First-principles data

Within PBE0, the F_{O}-N_{i} associate in monoclinic hafnium oxide (remark: F_O–N_i can rearrange into a lower defect; N_i can rearrange into a lower defect) is found to have an E_b for F_{O}¹⁺ + N_{i}³⁺ -> (F_{O}-N_{i})⁴⁺ (energy released on pairing) of -0.37 eV, an E_b for F_{O}¹⁺ + N_{i}²⁺ -> (F_{O}-N_{i})³⁺ (energy released on pairing) of -0.20 eV, an E_b for F_{O}¹⁺ + N_{i}¹⁺ -> (F_{O}-N_{i})²⁺ (energy released on pairing) of -0.07 eV and an E_b for F_{O}¹⁺ + N_{i}¹⁻ -> (F_{O}-N_{i})⁰ (energy released on pairing) of 0.58 eV.
Within r²SCAN with HSE06 band edges, O vacancy in Ba2Bi2O5 in P21/c (site 4e at 0.31 0.73 0.96) (remark: further charges may be stable) is found to have an ε(2+/0) − E_v of 2.04 eV and an E_c − ε(2+/0) of 0.90 eV.